With MACE-MPA-0 (machine-learned potential), we obtain for H3 V1 Zr1 [Cmcm, No. 63] (remark: doubtful: it relaxed to a cell whose proportions differ from the given one's by over 8%) a ΔEf of -0.34 eV atom⁻¹.
With PET-OMAD-S (machine-learned potential), we obtain for NbGe2 [I4/mmm] (started as Immm) a ΔEf of -0.36 eV atom⁻¹. When NbGe2 (P6222) is measured, the formation enthalpy is -20.8 kcal/mol (298 K).
With r2SCAN, we obtain for ordered PbTi0.5Zr0.5O3 [P4/mcc, No. 124] (remark: doubtful: it includes the strain energy of another functional's geometry) a ΔEf of -2.60 eV atom⁻¹.
Calculations on F6 Fe1 K1 Mg1 [Imma, No. 74] with PBE+U yield a ΔEf of -3.18 eV atom⁻¹.